Computed values

When FeMn2Ni (#123) (+1.5% (100) biaxial strain) is calculated with PET-MAD-S 1.6 (machine-learned potential), the E(ε) − E(0) is 4.983 meV per atom and the mean in-plane stress σ∥ (positive = tensile) is 5.070 GPa.

When HfZrO4 (P-4m2) (+2.25% shear strain between [001] and [110]) is calculated with PET-OMat-S (machine-learned potential), the E(ε) − E(0) is 0.287 meV per atom and the shearing stress is 0.332 GPa.

We ran CHGNet 0.3.0 (machine-learned potential) on SiGe3 (P3m1) (+2% biaxial strain in the (0001) plane) and found that its E(ε) − E(0) is 2.783 meV per atom and its mean in-plane stress σ∥ (positive = tensile) is 0.933 GPa.

When zinc-blende ZnS (F-43m) (+0.75% uniaxial strain along [111]) is calculated with Stillinger-Weber (force field), the E(ε) − E(0) is 0.220 meV per atom and the applied uniaxial stress (σ > 0 for tension) is 0.388 GPa.

When MgO2Zn (#166) (+3% [11-20] uniaxial strain, lateral dimensions fixed) is calculated with rigid-ion Morse (force field), the E(ε) − E(0) is 7.853 meV per atom and the applied uniaxial stress (σ > 0 for tension) is 8.696 GPa.

We ran PBE+D3 on wurtzite InSb (P63mc) (+2.4% uniaxial strain along [1-100], other dimensions held) and found that its E(ε) − E(0) is 4.265 meV per atom and its applied uniaxial stress (σ > 0 for tension) is 1.578 GPa.

We ran vdW-DF-C09 on GeO4Si (#65) (ε_[100] = +0.5%, uniaxial) and found that its E(ε) − E(0) is 0.333 meV per atom and its applied uniaxial stress (σ > 0 for tension) is 2.255 GPa.

We ran DFT (LDA) on LiSi2N3 (Cmc21) (+3.38% shear strain between [100] and [001]) and found that its E(ε) − E(0) is 3.596 meV per atom and its shearing stress is 3.572 GPa.

When Co2Fe2Ni7Pt (#25) (+4.5% (001) biaxial strain) is calculated with EAM (force field), the E(ε) − E(0) is 10.89 meV per atom and the mean in-plane stress σ∥ (positive = tensile) is 2.297 GPa.

We ran DFT-PBE on perovskite KZnF3 (Pm-3m) (-0.75% uniaxial strain along [001]) and found that its E(ε) − E(0) is 0.385 meV per atom and its applied uniaxial stress (σ > 0 for tension) is -0.720 GPa.

We ran DFT-PBEsol on Mg2O3Zn (#139) (+1.5% (001) biaxial strain) and found that its E(ε) − E(0) is 3.566 meV per atom and its mean in-plane stress σ∥ (positive = tensile) is 4.117 GPa.

We ran MACE-MPA-0+D3(BJ) (machine-learned potential) on InLiO6Sn2 (#25) (-0.5% (001) biaxial strain) and found that its E(ε) − E(0) is 0.441 meV per atom and its mean in-plane stress σ∥ (positive = tensile) is -1.023 GPa.

We ran PET-MAD-S 1.6 (machine-learned potential) on Al3P2As (P3m1) (+6.75% shear strain between [1-100] and [11-20]) and found that its E(ε) − E(0) is 14.39 meV per atom and its shearing stress is 3.312 GPa.

When rubidium hexafluoroantimonate (RbSbF6) (#148) (+1.2% (10-10) biaxial strain) is calculated with DFT-PBEsol, the E(ε) − E(0) is -0.199 meV per atom and the mean in-plane stress σ∥ (positive = tensile) is 0.343 GPa.

When niobium pentoxide (Nb2O5) (#55) (-0.75% (001) biaxial strain) is calculated with DFT-PBE, the E(ε) − E(0) is 0.543 meV per atom and the mean in-plane stress σ∥ (positive = tensile) is -0.576 GPa.

We ran PBE+D3(BJ) on Pt3S6Se2Ti (#156) (+2.4% (0001) biaxial strain) and found that its E(ε) − E(0) is 12.14 meV per atom and its mean in-plane stress σ∥ (positive = tensile) is 4.410 GPa.

When ZrTaC2 (R-3m) (-1.2% uniaxial strain along [0001]) is calculated with PET-OMat-S (machine-learned potential), the E(ε) − E(0) is 2.108 meV per atom and the applied uniaxial stress (σ > 0 for tension) is -4.719 GPa.

We ran DFT-r2SCAN on Cd2PbSnTe8Zn4 (#6) (+1.2% (010) biaxial strain) and found that its E(ε) − E(0) is 1.406 meV per atom and its mean in-plane stress σ∥ (positive = tensile) is 0.629 GPa.

When AlGaIn2N4 (#8) (+2% [100] uniaxial strain, lateral dimensions fixed) is calculated with GFN1-xTB (tight binding), the E(ε) − E(0) is 2.613 meV per atom and the applied uniaxial stress (σ > 0 for tension) is 2.794 GPa.

When SiGe (R-3m) (+1% biaxial strain in the (10-10) plane) is calculated with DFT-PBE, the E(ε) − E(0) is 2.317 meV per atom and the mean in-plane stress σ∥ (positive = tensile) is 1.654 GPa.

We ran PET-OMAD-S+D3(BJ) (machine-learned potential) on As3GaIn3P (#160) (ε_[11-20] = +1.5%, uniaxial) and found that its E(ε) − E(0) is 1.135 meV per atom and its applied uniaxial stress (σ > 0 for tension) is 1.001 GPa.

When Al4As3P (#38) (-0.8% (001) biaxial strain) is calculated with GFN1-xTB (tight binding), the E(ε) − E(0) is 0.754 meV per atom and the mean in-plane stress σ∥ (positive = tensile) is -0.707 GPa.

We ran DFT-r2SCAN on rock-salt silver chloride (#225) (ε_[001] = +1.5%, uniaxial) and found that its E(ε) − E(0) is 0.570 meV per atom and its applied uniaxial stress (σ > 0 for tension) is 0.565 GPa.

When LiNbO3-type zinc metagermanate (-2% (0001) biaxial strain) is calculated with rigid-ion Morse (force field), the E(ε) − E(0) is 11.80 meV per atom and the mean in-plane stress σ∥ (positive = tensile) is -10.27 GPa.